formula  symmetry  case  method  remark  E_bind (> 0 attractive, < 0 repulsive) [eV]
Cu  Fm-3m  Si-P complex formed by replacing two Cu atoms with one Si and one P, 108-site supercell, 3.70 Å apart, on lattice sites 3.57 Å apart, sharing 4 host neighbours  PBEsol on rescaled r2SCAN geometries  the same calculation in r2SCAN missed its lab check on indium's pairs in Cu and Ag; may not be converged with the k-mesh  -0.024